Computed values

Interstitial N in Re (space group P63/mmc) (most stable site, N next to 6 Re, N taken from N2 gas) was studied in r²SCAN (remark: this method missed its lab check on heats of solution), where its solution energy (without zero-point energy) equals 0.20 eV and its solution energy (with zero-point energy) equals 0.23 eV.
Within HISS, a N-on-O substitution next to an interstitial H atom in bixbyite In₂O₃ (space group Ia3̄, #206) (μ_tot(q = +1) = 1 μB, μ_tot(q = 0) = 0 μB, q = +1 in a metastable atomic configuration) (remark: one charge is never the lowest (negative U); this method missed its lab check) is found to have a transition level above valence band (+1/0) of 1.27 eV and a transition level below conduction band (+1/0) of 2.28 eV.
A surface Zn atom (bonded to 2 O and F, and to F of the adsorbate; 2.7 Å below the adsorbate-free surface's top heavy atom) beside reacted WF6 (split into F5W (on O and Zn) and F (on Zn)) on fluorinated wurtzite ZnO(101̄0) with 11.9 F per nm² (coverage 0.75 × 10¹⁴ cm⁻²) was studied in HSE06 ΔSCF on r2SCAN+rVV10 geometries (remark: its lab check passed, but had no case like this; the surface is metastable, as it has a lower form; other products may be lower), where its core-level Zn 2p3/2 binding-energy shift (relative to the substrate's own line) equals 0.78 eV.
C–H bond cleavage in chemisorbed CH, leaving C and H adatoms on Ir(100) was studied in rev-vdW-DF2 (remark: this method missed its lab check), where its activation barrier from the adsorbed reactant equals 1.03 eV.
A N-on-O substitution in monoclinic Ga₂O₃ (charge +1, at a 3-fold site of O, Cs symmetry, atom: the defect's N, with 1 O and 3 Ga as neighbours) was studied in HSE06 at r2SCAN's lattice, where its single-atom (Einstein) wavenumber (stiffest axis, with all other atoms held) equals 654 cm-1.
An In atom (neighbours O at 2.06, 2.18 and 2.18 Å; nearest metal Ga at 2.97 Å; 3.76 Å from the defect) with the most spin in its sphere at an O vacancy holding one H (charge 0; as H on metal; the missing O was bonded to 1 In, 1 Ga and 1 Zn; nearest metals In at 2.1 Å, Zn at 2.1 Å, Ga at 3.0 Å, Ga at 3.5 Å and Zn at 3.7 Å) in a-InGaZnO₄ (low density, 4.75 g/cc) was studied in r²SCAN (remark: not checked against measurements; a learned potential made the glass; this method's Ga and In couplings were 30 to 70% too small in two measured radicals; the isotropic part lacks core polarization; this form is never the stable one in HSE06), where its isotropic ¹¹⁵In hyperfine coupling equals 7097 MHz, its principal ¹¹⁵In hyperfine value (smallest in size) equals 6992 MHz, its principal ¹¹⁵In hyperfine value (middle in size) equals 6995 MHz and its principal ¹¹⁵In hyperfine value (largest in size) equals 7303 MHz.
NiAl (CsCl structure) Σ3 (111)[11̄0] STGB containing W substituted for Ni (with 7.04 solute atoms per square nanometre) was studied in PBEsol + Landauer transport (remark: the same calculation in r2SCAN missed its lab check on pure metals' clean boundaries; may not be converged), where its specific resistance added to the clean boundary's equals -0.047 fΩ m², its specific resistance equals 0.632 fΩ m², its mean electron reflection probability equals 40.6 % and its Landauer conductance per area equals 0.6428 ×10¹⁵ S/m².
Vacancy-mediated Os diffusion in cubic Au (space group Fm3̄m, #225) (occupying the Au lattice site, associated with a missing Au atom) was studied in r²SCAN (remark: not checked against measurements), where its migration barrier (in all three dimensions) equals 1.36 eV, its top of the highest hop in which the guest moves (above the lowest guest-vacancy pair) equals 1.36 eV and its solute-vacancy binding energy (positive if they attract) equals 0.05 eV.
gaseous AsOF2 (name: difluorooxoarsenic) was studied in binary-encounter-Bethe (BEB) theory on G0W0 levels//ωB97X-D3(BJ) (remark: not checked against measurements), where its electron-impact ionization rate coefficient (Maxwellian electrons, kT = 2 eV) equals 3.8e-17 m³/s, its electron-impact ionization rate coefficient (Maxwellian electrons, kT = 3 eV) equals 5e-16 m³/s, its electron-impact ionization rate coefficient (Maxwellian electrons, kT = 5 eV) equals 4.7e-15 m³/s and its electron-impact ionization rate coefficient (Maxwellian electrons, kT = 10 eV) equals 3.3e-14 m³/s.
Within r²SCAN, a Sb-on-Si substitution next to the Si vacancy in zinc-blende SiGe (space group F4̄3m, #216) (ordered compound, not a random alloy, M_tot(q = +1) = 0 μB, M_tot(q = 0) = 1 μB) (remark: the same atoms are lower as another defect; the spin is unsure; such values missed their lab check) is found to have a relaxation energy (charge +1, from the geometry of charge 0) of 0.05 eV, a Huang Rhys factor (charge +1, from the geometry of charge 0) of 4.7, an effective phonon energy (charge +1, along the +1/0 configuration coordinate) of 12 meV, a relaxation energy (charge 0, from the geometry of charge +1) of 0.03 eV, a Huang Rhys factor (charge 0, from the geometry of charge +1) of 2.4 and an effective phonon energy (charge 0, along the +1/0 configuration coordinate) of 13 meV.
Within rev-vdW-DF2//r2SCAN+rVV10, the removal of one surface atom as HfF4(g) on rearranged form of fluorinated monoclinic HfO2(-111), with F, after adsorbing 0.8 HF per nm² (1.31 nm² cell) (remark: not checked against measurements; a rebuilt layer, which a real surface needn't reach; an upper bound) is found to have a removal energy (at the easiest site found, with any ligands taken from the surface) of 2.10 eV.
Within HSE06, a Ga-on-Mg substitution in rock-salt MgO (charge 0, spin 1/2, about Oh symmetry, nucleus: O with 5 Mg at 2.06 to 2.11 Å and 1 Ga at 2.19 Å, 2.19 Å from the atom with the most spin, mean of 6 alike) (remark: this charge is never the stable one) is found to have a principal ¹⁷O hyperfine value (smallest in size) of -113 MHz, a principal ¹⁷O hyperfine value (middle in size) of -113 MHz, a principal ¹⁷O hyperfine value (largest in size) of -145 MHz and a core-polarization part of the isotropic ¹⁷O hyperfine coupling of 6.59 MHz.
Zr(C2H5)Br3 adsorbed on Al-terminated D023-ZrAl3(110) was studied in optB88-vdW//rev-vdW-DF2 (remark: the same calculation in rev-vdW-DF2 missed its lab check), where its formation energy (against Zr(s), HBr(g), CH4(g) and H2(g)) equals -5.47 eV.
Within HSE06, a S-on-N substitution next to an interstitial H atom in wurtzite GaN (μ_tot(q = +1) = 1 μB, μ_tot(q = 0) = 0 μB, q = +1 in a metastable atomic configuration) (remark: one charge is never the lowest (negative U); the pair isn't bound at some charges; such values missed their lab check) is found to have a relaxation energy (charge +1, from the geometry of charge 0) of 0.80 eV, a Huang Rhys factor (charge +1, from the geometry of charge 0) of 18, an effective phonon energy (charge +1, along the +1/0 configuration coordinate) of 40 meV, a relaxation energy (charge 0, from the geometry of charge +1) of 1.08 eV, a Huang Rhys factor (charge 0, from the geometry of charge +1) of 20 and an effective phonon energy (charge 0, along the +1/0 configuration coordinate) of 51 meV.
Bi solute atom at the [11̄0]-axis Σ3 symmetric tilt CSL boundary on the (112) plane of bcc Mo (1 solute atom per 0.73 nm²) was studied in RPBE (remark: only its sign in r2SCAN was checked against measurements), where its Rice-Wang change in the work of separation per solute atom (negative if embrittling) (solute left where the cleavage finds it) equals -3.81 eV.
Within PBEsol on r2SCAN+rVV10 geometries, perovskite KTaO₃ with 4 K replaced by Na in a supercell of 8 formula units (one SQS realization, cell and positions fully optimized at 0 GPa, Pmm2, axes apc ≤ bpc ≤ cpc) (remark: not checked against measurements; functionals give different space groups) is found to have a mean Born effective charge of Ta along a of 8.65 e, a mean Born effective charge of Ta along b of 8.60 e, a mean Born effective charge of Ta along c of 8.66 e, a mean Born effective charge of O along a of -3.26 e, a mean Born effective charge of O along b of -3.25 e and a mean Born effective charge of O along c of -3.27 e.
Within r2SCAN+rVV10//rev-vdW-DF2, the dissociation of adsorbed MoO₂Br₂ into adsorbed MoO₂Br and Br on Cl-covered, Si-terminated tetragonal MoSi₂(112) (8.1 Cl nm⁻²) (in-plane cell area 1.24 nm²) (remark: the same calculation in rev-vdW-DF2 missed its lab check on clean surfaces' barriers; the surface itself rearranges; an adsorbed state may be short-lived; the layer has a lower arrangement that the search missed; the barrier may be far too high, as the path may not begin at the reactant's lowest pose; the saddle has no imaginary mode on a rigid slab; the layer rearranges into a higher form than its reference, and a lower one may exist; may include a further rebuilding of the surface) is found to have an activation barrier from the adsorbed reactant of 1.86 eV.
Within r2SCAN molecular dynamics, the P recoil in cubic InP (space group F4̄3m, #216) (one 10.9 eV recoil event along [0.75 0.4 1] in a 144-atom cell at 0 K, 4-fold coordinated by In, launched 54° from the vector to a bonded neighbour, initial line of flight passing 1.4 Å from the P atom 3.9 Å ahead) (remark: may be off, as a trajectory didn't conserve energy well) is found to have a distance of the struck atom from its site (at 39.92 fs) of 2.63 Å, a distance of the struck atom from its site (at 59.66 fs) of 3.39 Å, a distance of the struck atom from its site (at 86.82 fs) of 4.12 Å, a distance of the struck atom from its site (at 133.29 fs) of 4.77 Å, a distance of the struck atom from its site (at 195.83 fs) of 5.32 Å and a distance of the struck atom from its site (at 289.74 fs) of 5.00 Å.
a Σ5 (210)[001] symmetric tilt boundary in fcc Cu containing interstitial O (GB area per O atom 0.14 nm², pulled perpendicular to the GB at 0 K with Poisson contraction suppressed, GBs spaced 12 Å apart in a 30-site bicrystal of minimum transverse size 3.6 Å, strain referred to the length L0 of the pure bicrystal) was studied in r²SCAN (remark: less sure, as a step didn't converge; a rearranged structure's, as it gave way in part first, so it may depend much on the loading steps), where its distance between the Cu-Cu neighbours that the load stretches most (at the highest stress) equals 5.97 Å.
An interstitial Pt atom in diamond cubic Si (space group Fd3̄m, #227) (spin magnetic moments of 1 and 0 μB in charge states +1 and 0, respectively) was studied in HSE06 (remark: from an extrapolated curve; such barriers missed their lab check, and real ones can be far lower), where its Marcus capture barrier (electron capture at charge +1) equals 2.49 eV, its classical capture barrier from the configuration-coordinate curves (hole capture at charge 0) equals 0.01 eV and its Marcus capture barrier (hole capture at charge 0) equals 0.01 eV.
Within r2SCAN+rVV10, the reaction Zn-O + HCl → Zn-Cl + H-O of one molecule with one Zn-O bond in amorphous phase of ZnSnO₃ (at one 2 Å bond picked for a low transition state and for a low product, with the attacked Zn bonded to 4 O, and the leaving O to 1 Zn and 2 Sn at angles of 102° and 117° to the bond) (remark: this method missed its lab check on reaction energies; a learned potential made the glass; other bonds change too; the search is unsure in glasses with a metal; the molecule falls apart with no barrier; includes a lasting rearrangement of the glass) is found to have a reaction energy (from the free gas and the empty glass, negative if favourable) of -0.62 eV.
Within r²SCAN, a Zn atom (bonded to 5 O; 3.82 Å from the defect) at interstitial H (charge +1; as a hydroxyl; nearest metals Ga at 2.4 Å, Zn at 2.6 Å, Zn at 2.6 Å, Ga at 2.8 Å and Zn at 3.1 Å) in amorphous In-Ga-Zn oxide (In:Ga:Zn = 1:3:6) (remark: such values missed their lab check; a learned potential made the glass) is found to have a quadrupole coupling C_Q of ⁶⁷Zn of -27.2 MHz and a field-gradient asymmetry η of 0.43.
Within PBEsol, the band of the N-H stretch of NH bonded to C and two W (one mode per cell) at the reacting site after the step aniline → NHPh* + H* (aniline dissociates at a bond to H) on clean (110) surface of tungsten (in-plane cell area of 1.1 nm²) (remark: not checked against measurements; the product may have lower forms) is found to have an infrared intensity (per cell, field normal to the surface) of 3.9 km/mol.
Within r²SCAN, a recoiling Mo atom in MoS2 (2H polytype, bonded to 6 S, 150-atom cell at 0 K, at r2SCAN+rVV10's lattice, kicked along [-1 0.5 0.5 0.29], 24° from pointing at a bonded neighbour, on a line that passes 1.0 Å from the S atom 2.2 Å ahead, one trajectory after a recoil of 20.6 eV) (remark: not checked against measurements; run without spin, though a magnetic state lies lower) is found to have an energy stored in the relaxed damage of 8.67 eV.